H/Si₀.₅Ge₀.₅(100)-(2×1) with two H per dimer, one on each atom, N atom (in C6H18N3Sn; bonded to 2 C and Sn; one of 3 alike) of the adsorbed product of the step Si-H* + Sn(NMe2)4 → Si-Sn(NMe2)3* + HNMe2, surface coverage 0.82 nm⁻²
functional: PBEsol ΔSCF on r2SCAN+rVV10 geometries
remark: its lab check passed, but had no case like this; one random arrangement of the alloy; the product may have lower forms
N 1s binding energy (referenced to the vacuum level of the adsorbate-free surface, calibrated to one measured line): 402.18 eV

O_i point defect near the interface of a-Al₂O₃ on a-In₃GaZn₂O₈, 2.5 Å into the amorphous In3GaZn2O8 from interface 2, bonded to 1 Ga + 2 In + 1 Zn at charge +1, bonded to 3 In + 1 Zn at charge -2
functional: hybrid DFT (HSE06)
remark: one site in one model; the defect moves or rebonds away from this site; this method missed its lab check
a_iso (17O, atom with the most spin, q = +1): -49.4 MHz

monoclinic hafnia [P2₁/c, no. 14], sulfur–strontium defect pair (S_O–Sr_Hf), charge -1, spin 1/2, on the O site with 3 Hf at a mean 2.08 Å, about C1 symmetry, nucleus: O with 3 Hf at 2.09 to 2.15 Å, 2.56 Å from the atom with the most spin
functional: r2SCAN on HSE06 geometries
remark: this charge is never the stable one; the sign means little, as η is near 1
¹⁷O quadrupole coupling constant: 1.25 MHz

diamond cubic Si [Fd-3m], Ga on Si's site next to interstitial Mn, charge +1, spin 5/2, about C3v symmetry, nucleus: Ga with 4 Si at 2.33 to 2.49 Å and 1 Mn at 2.47 Å, part of the defect, 2.47 Å from the atom with the most spin
functional: DD-PBE0 on HSE06 geometries
∫(ρ↑ − ρ↓) dV over the atom's Voronoi cell: 0.073 electrons

the product complex of the gas-phase protolysis RhF6 + (CH3)2NNH2 → Rh(CH3N(CH3)NH)F5 + HF, quartet
functional: r2SCAN-D4//ωB97X-D3(BJ)
remark: not checked against measurements
enthalpy relative to the separated reactants at 298 K: -304.0 kJ/mol

Ge (germanium), fluorine–fluorine defect pair (Fᵢ–Fᵢ), at the measured lattice, charge 0, C2h symmetry
functional: hybrid DFT (HSE06)
remark: the cell may be too small
shortest defect bond length d_F-Ge from a single-k-point calculation in the 64-site supercell: 1.953 Å
fluorine–germanium bond length (2nd smallest at the defect) from a single-k-point calculation on a 64-site supercell: 1.953 Å

gaseous Cr(CO)5(N2), name: pentacarbonyl(dinitrogen)chromium
functional: PBE0-D3(BJ)//ωB97X-D3(BJ)
remark: not checked against measurements
adiabatic ionization potential: 8.00 eV
adiabatic EA (anion relaxes to weakly associated fragments): 1.33 eV
vertical photodetachment energy of the anion (loosely associated fragments): 2.52 eV

amorphous phase of In-Ga-Zn-O with 3:2:1 cation stoichiometry, O atom (neighbours Zn at 2.09 Å (which has 4 O), In at 2.13 Å (6 O), In at 2.15 Å (5 O), In at 2.23 Å (6 O); 3.03 Å from the defect) at interstitial H (charge -1; as H on metal; nearest metals Zn at 1.7 Å, In at 2.0 Å, Ga at 3.0 Å, In at 3.3 Å and Zn at 3.4 Å)
functional: HSE06 on r2SCAN geometries
remark: such values missed their lab check; a learned potential made the glass; usually not the lowest form at this charge; includes a lasting rearrangement of the glass
C_Q(¹⁷O): 1.60 MHz
EFG asymmetry parameter η: 0.65

amorphous phase of In-Ga-Zn-O with 1:3:6 cation stoichiometry, O atom (bonded to 1 In and 3 Zn; 2.54 Å from the defect) at interstitial H (charge -1; as H on metal; nearest metals Zn at 1.7 Å, Zn at 1.8 Å, Zn at 1.9 Å, Zn at 2.4 Å and Ga at 3.1 Å)
functional: DFT (r2SCAN)
remark: not checked against measurements; a learned potential made the glass; usually not the lowest form at this charge; includes a lasting rearrangement of the glass; without the cell's charged background, about 0.2 eV higher per unit of positive charge; with the core hole its sign may differ
initial-state contribution to the O 1s binding energy shift from the average over O atoms in the defect-free film: -0.23 eV
initial-state ΔBE(O 1s) vs. the same atom without the defect: -0.24 eV

Zn-Hf codoped zincblende Al₀.₆₇Sc₀.₃₃N with 4.17% and 4.17% of the cations replaced, respectively, fully relaxed Al₂₈Sc₁₆Hf₂Zn₂N₄₈ supercell, one special quasi-random structure
functional: DFT-PBEsol
remark: the same calculation in HSE06 missed its lab check
computed VBM–CBM gap (counting any defect levels): 2.25 eV

SiO₂(101) surface (α-cristobalite) bearing 4.9 OH/nm² as single silanols, reaction O-Co(C5H5)* + H2 → O-CoH* + CpH (co-reactant's ligand exchange; following O-H* + CoCp2 → O-Co(C5H5)* + CpH; the grafted Co is bonded to one O and one OH of the surface), 1.63 nm² simulation cell
functional: HSE06-D3(BJ)//r2SCAN+rVV10
remark: not checked against measurements; its electronic state is in doubt; the reference surface isn't in its lowest form
adsorption energy prior to reaction, negative for binding: -0.13 eV
reaction energy ΔE, separated reactants → separated products: 0.90 eV
ΔE_rxn from the separated reactants to the adsorbed products, prior to desorption: 0.44 eV

amorphous phase of In-Ga-Zn-O with 2:1:2 cation stoichiometry, In atom (bonded to 5 O; to 6 O without the defect; 2.35 Å from the defect) at an O vacancy (charge +2; the missing O was bonded to 3 In; nearest metals In at 2.3 Å, In at 2.4 Å, In at 2.5 Å, Zn at 3.2 Å and In at 3.4 Å)
functional: LAK on r2SCAN geometries
remark: such values missed their lab check, which had only other elements; a learned potential made the glass; includes a lasting rearrangement of the glass
quadrupole coupling constant C_Q of ¹¹⁵In: 138 MHz

In-Ga-O in the amorphous phase (In:Ga at. ratio 1:2), O atom (bonded to 1 In and 2 Ga at 1.87 to 2.05 Å), non-defective cell, melt-quench realization 7
functional: LAK on r2SCAN geometries
remark: such values missed their lab check; a learned potential made the glass
C_Q(¹⁷O): 4.44 MHz

4H-silicon carbide, substitutional sulfur impurity at the carbon site, 4H polytype, charge +1, spin 1/2, on the hexagonal site of C, about Cs symmetry, nucleus: S with 4 Si at 2.18 to 2.31 Å, part of the defect, 2.31 Å from the atom with the most spin
functional: hybrid DFT (HSE06)
remark: the isotropic part lacks core polarization
isotropic ³³S hyperfine constant: 52.2 MHz
anisotropic ³³S hyperfine parameter b (A∥ = a + 2b): 1.44 MHz

TiSi (titanium monosilicide) [Pnma, no. 62], substitutional niobium impurity at the silicon site
functional: RPBE on r2SCAN geometries
remark: not checked against measurements
defect formation energy of dissolved Nb, chemical potentials fixed by bulk Nb and bulk Si: 3.11 eV

amorphous phase of In-Ga-Zn-O with 3:1:1 cation stoichiometry, O atom (bonded to 2 In and 1 Ga at 1.85 to 2.14 Å), non-defective cell, melt-quench realization 5
functional: LAK on r2SCAN geometries
remark: such values missed their lab check; a learned potential made the glass
C_Q(¹⁷O): 4.83 MHz